Calculated properties

crystal  functional  remark  thermochemical threshold energy at 0 K [eV]
dissociative electron capture by gaseous HCOF to give CHF + O⁻  B2GP-PLYP-D3(BJ)//ωB97X-D3(BJ)  not checked against measurements  6.63
gas-phase reaction e + Si(NH2)4 → NH2⁺ + Si(NH2)3 + 2e  PBE0-D3(BJ)//ωB97X-D3(BJ)  not checked against measurements  15.74